1. gas-phase reaction Al(N(CH3)2)2(Me-amd) → AlH(N(CH3)2)(Me-amd) + CH3NCH2, Me-amd: N,N'-dimethylacetamidinate: RPBE//PBE0-D3(BJ) (remark: the same calculation in ωB97M-V missed its lab check on main-group barriers) activation enthalpy at 298 K (one step) 192.6 kJ/mol
2. the gas-phase reaction MoCl5 + B(OH)(OSiH3)2 → Mo(OB(OSiH3)2)Cl4 + HCl, second reactant: a molecular model of boron's hydroxyl; surface modeled: silica: PBE0-D3(BJ)//ωB97X-D3(BJ) (remark: not checked against measurements) activation enthalpy at 298 K (from separated reactants, doublet path) 20.5 kJ/mol
3. gas-phase reaction Zr(iPr)Cl3 → ZrHCl3 + propene: ωB97M-V//PBE0-D3(BJ) (remark: not checked against measurements; the saddle lies below the separated products) activation enthalpy at 298 K (one step) 115.0 kJ/mol, Gibbs energy of activation at 298 K and 1 bar (one step) 119 kJ/mol, Gibbs energy of activation at 500 K and 1 bar (one step) 121 kJ/mol, Gibbs energy of activation at 700 K and 1 bar (one step) 122 kJ/mol
4. gas-phase reaction SbH3 + H2O → SbH2(OH) + H2: CCSD(T)//PBE0-D3(BJ) (remark: not checked against measurements; the barrier from the reactants' complex may be much higher) activation enthalpy at 298 K (one step, from separated reactants) 181.0 kJ/mol
5. gas-phase reaction SiEt4 + HF → SiEt3F + C2H6: PBE0-D3(BJ) (remark: not checked against measurements; the barrier from the reactants' complex may be much higher) activation enthalpy at 298 K (one step, from separated reactants) 140.9 kJ/mol, activation entropy at 298 K and 1 bar (one step, from separated reactants) -141 J/(mol K)
6. the gas-phase abstraction BCl3 + SiCl3 → BCl2 + SiCl4: r²SCAN-D4//ωB97X-D3(BJ) (remark: the same calculation in ωB97M-V missed its lab check on activation energies) activation enthalpy at 298 K (from separated reactants, doublet path) 49.0 kJ/mol
7. gas-phase reaction SiMe3(NHEt) → SiMe3(NH2) + C2H4: r²SCAN-D4//PBE0-D3(BJ) (remark: not checked against measurements) activation enthalpy at 298 K (one step) 274.2 kJ/mol
8. gas-phase abstraction from Al(CH3)2Cl by atomic hydrogen to form Al(CH3)2 and HCl: ωB97M-V//ωB97X-D3(BJ) (remark: this method missed its lab check on activation energies; the saddle lies below the separated products) activation enthalpy at 298 K (from separated reactants, doublet path) 81.2 kJ/mol
9. vapor-phase SiH2 insertion into a bond of Ta(CH3)3Cl2 producing Ta(SiH2CH3)(CH3)2Cl2: r²SCAN-D4//ωB97X-D3(BJ) (remark: the same calculation in ωB97M-V missed its lab check on activation energies; a lower saddle may exist) activation enthalpy at 298 K (from separated reactants, singlet path) 8.2 kJ/mol
10. gas-phase reaction AlH2(CH2CHCH2) → AlH + CH3CHCH2: r²SCAN+rVV10//PBE0-D3(BJ) (remark: the same calculation in ωB97M-V missed its lab check on main-group barriers; the saddle lies below the separated products) activation enthalpy at 298 K (one step) 109.6 kJ/mol
11. gas-phase silylation reaction VOCl3 + SiH4 → VO(SiH3)Cl2 + HCl: PBE0-D3(BJ)//ωB97X-D3(BJ) (remark: not checked against measurements) activation enthalpy at 298 K (from separated reactants, singlet path) 139.2 kJ/mol
12. gas-phase reaction MoO2HF → MoO2 + HF: CCSD(T)//ωB97M-V (remark: not checked against measurements; the saddle lies below the separated products; a large T1 diagnostic; the products need a change of spin) activation enthalpy at 298 K (one step) 272.4 kJ/mol
13. abstraction AlH(CH3)2(g) + CH3(g) → Al(CH3)2(g) + CH4(g): PW6B95-D3(BJ)//ωB97X-D3(BJ) (remark: the same calculation in ωB97M-V missed its lab check on activation energies) activation enthalpy at 298 K (from separated reactants, doublet path) -1.4 kJ/mol
14. gas-phase reaction Ru(hfac)2(CO)2 + H2 → RuH(hfac)(CO)2 + Hhfac, hfac: hexafluoroacetylacetonato: PBE0-D3(BJ)//ωB97M-V (remark: not checked against measurements; oxidative addition wasn't searched) activation enthalpy at 298 K (one step, from separated reactants) 64.0 kJ/mol
15. gas-phase reaction Hf(OiPr)4 → HfH(OiPr)3 + Me2CO: ωB97M-V//PBE0-D3(BJ) (remark: not checked against measurements; the saddle lies below the separated products) activation enthalpy at 298 K (one step) 175.4 kJ/mol, Gibbs energy of activation at 298 K and 1 bar (one step) 181 kJ/mol, Gibbs energy of activation at 500 K and 1 bar (one step) 184 kJ/mol, Gibbs energy of activation at 700 K and 1 bar (one step) 186 kJ/mol
16. the gas-phase abstraction WCl6 + H → WCl5 + HCl: PW6B95-D3(BJ)//ωB97X-D3(BJ) (remark: the same calculation in ωB97M-V missed its lab check on activation energies; a lower saddle may exist; strong spin-orbit coupling is left out) activation enthalpy at 298 K (from separated reactants, doublet path) -3.9 kJ/mol
17. the gas-phase protolysis TiF4 + HI → TiF3I + HF: ωB97M-V//ωB97X-D3(BJ) (remark: this method missed its lab check on activation energies) activation enthalpy at 298 K (from separated reactants, singlet path) 68.3 kJ/mol
18. gas-phase abstraction Ru(EtCp)2 + CH3 → Ru(cyclo[C(CHCH3)CHCHCHCH])(EtCp) + CH4: PBE0-D3(BJ)//ωB97X-D3(BJ) (remark: the same calculation in ωB97M-V missed its lab check on activation energies) activation enthalpy at 298 K (from separated reactants, doublet path) 25.3 kJ/mol
19. gas-phase reaction CH3CH2SH + Si(NH2)(OSiH3)3 → NH3 + Si(OSiH3)3(SCH2CH3), second reactant: a molecular model of an amino group on oxide; surface modeled: silicon oxynitride: PBE0-D3(BJ)//ωB97X-D3(BJ) (remark: not checked against measurements) activation enthalpy at 298 K (from separated reactants, singlet path) 85.5 kJ/mol
20. abstraction MoCl4(g) + SiH3(g) → MoCl3(g) + SiH3Cl(g): PBE0-D3(BJ)//ωB97X-D3(BJ) (remark: the same calculation in ωB97M-V missed its lab check on activation energies) activation enthalpy at 298 K (from separated reactants, quartet path) -46.1 kJ/mol
21. gas-phase abstraction Ru(C6H6)(chd) + NH2 → Ru(cyclo[CH2CHCHCHCHCH])(C6H6) + NH3, chd: 1,3-cyclohexadiene: PBE0-D3(BJ)//ωB97X-D3(BJ) (remark: the same calculation in ωB97M-V missed its lab check on activation energies) activation enthalpy at 298 K (from separated reactants, doublet path) -4.0 kJ/mol
22. gas-phase reaction MoOCl4 + Si(OH)2(OSiH3)2 → MoO(OSi(OH)(OSiH3)2)Cl3 + HCl, second reactant: a molecular model of a geminal silanol; surface modeled: silica: PW6B95-D3(BJ)//ωB97X-D3(BJ) (remark: not checked against measurements) activation enthalpy at 298 K (from separated reactants, singlet path) -0.7 kJ/mol
23. gas-phase reaction Si3H8 + NH3 → SiH2(SiH3)(NH2) + SiH4: ωB97M(2)//PBE0-D3(BJ) (remark: not checked against measurements; the barrier from the reactants' complex may be much higher) activation enthalpy at 298 K (one step, from separated reactants) 156.2 kJ/mol
24. the gas-phase reaction SiH3(iBu) → SiH4 + Me2C=CH2: ωB97M-V//PBE0-D3(BJ) (remark: not checked against measurements) activation enthalpy at 298 K (one step) 293.9 kJ/mol, Gibbs energy of activation at 298 K and 1 bar (one step) 301 kJ/mol, Gibbs energy of activation at 500 K and 1 bar (one step) 305 kJ/mol, Gibbs energy of activation at 700 K and 1 bar (one step) 309 kJ/mol
25. gas-phase abstraction from MoCl5 by atomic hydrogen to form MoCl4 and HCl: PW6B95-D3(BJ)//ωB97X-D3(BJ) (remark: the same calculation in ωB97M-V missed its lab check on activation energies) activation enthalpy at 298 K (from separated reactants, triplet path) -6.9 kJ/mol
26. gas-phase reaction AlEt2Cl + H2O → AlEtCl(OH) + C2H6: PBE0-D3(BJ) (remark: not checked against measurements; the reactants first form a complex; the barrier from the reactants' complex may be much higher) activation enthalpy at 298 K (one step, from separated reactants) -23.7 kJ/mol, activation entropy at 298 K and 1 bar (one step, from separated reactants) -155 J/(mol K)
27. gas-phase oxidative addition of SiH4 to Pt(CH3)2(CO)2 to form PtH(SiH3)(CH3)2(CO)2: PBE0-D3(BJ)//ωB97X-D3(BJ) (remark: the same calculation in ωB97M-V missed its lab check on activation energies) activation enthalpy at 298 K (from separated reactants, singlet path) 77.5 kJ/mol
28. protolytic elimination of H2 from SiHCl3 + (CH3)3CNH2 to form SiCl3NHC(CH3)3 in the gas phase: PW6B95-D3(BJ)//ωB97X-D3(BJ) (remark: the same calculation in ωB97M-V missed its lab check on activation energies) activation enthalpy at 298 K (from separated reactants, singlet path) 136.4 kJ/mol
29. gas-phase reaction Y(NMe2)3 → YH(NMe2)2 + MeN=CH2: ωB97M-V//PBE0-D3(BJ) (remark: not checked against measurements; the saddle lies below the separated products) activation enthalpy at 298 K (one step) 99.6 kJ/mol, Gibbs energy of activation at 298 K and 1 bar (one step) 99 kJ/mol, Gibbs energy of activation at 500 K and 1 bar (one step) 99 kJ/mol, Gibbs energy of activation at 700 K and 1 bar (one step) 99 kJ/mol
30. gas-phase reaction Al(CH3CH(CH3)O)(CH3)2 + cyclo[CH2SiH2CH2SiH2] → Al(CH2SiH2CH2SiH2OCH(CH3)2)(CH3)2, second reactant: a molecular model of a carbosilane ring of two Si; surface modeled: a low-k organosilicate: ωB97M-V//ωB97X-D3(BJ) (remark: not checked against measurements; another of the model's groups binds in the highest saddle, which may lie too low) activation enthalpy at 298 K (from separated reactants, singlet path) -9.6 kJ/mol
31. gas-phase reaction SiMe2(NMe2)2 + NH3 → SiMe(NH2)(NMe2)2 + CH4: r²SCAN-D4//PBE0-D3(BJ) (remark: not checked against measurements; the barrier from the reactants' complex may be much higher) activation enthalpy at 298 K (one step, from separated reactants) 205.0 kJ/mol
32. the gas-phase reaction La(OEt)3 + H2O → La(OH)(OEt)2 + EtOH: ωB97M-V//PBE0-D3(BJ) (remark: not checked against measurements; the saddle lies below the separated products; the reactants first form a complex; the barrier from the reactants' complex may be much higher) activation enthalpy at 298 K (one step, from separated reactants) -64.5 kJ/mol, Gibbs energy of activation at 298 K and 1 bar (one step, from separated reactants) -18 kJ/mol, Gibbs energy of activation at 500 K and 1 bar (one step, from separated reactants) 15 kJ/mol, Gibbs energy of activation at 700 K and 1 bar (one step, from separated reactants) 48 kJ/mol